First-principles data

We ran SOGGA11 on triclinic C10H12P2O4 in P-1, triclinic and found that its electron effective mass is 2.34 electron masses.